Q: What does r2SCAN give for Cs2S2O3·H2O [C2/m]?
A: The avg. Bader vol. (Cs) is 35.4 Å^3, the avg. Bader vol. (H) is 2.4 Å^3, the avg. Bader vol. (S) is 17.8 Å^3 and the avg. Bader vol. (O) is 18.2 Å^3.

Task: estimate the r2SCAN result for tetragonal SrHF [#129].
Answer: avg. Bader vol. (Sr) 18.1 Å^3, avg. Bader vol. (H) 15.0 Å^3 and avg. Bader vol. (F) 16.2 Å^3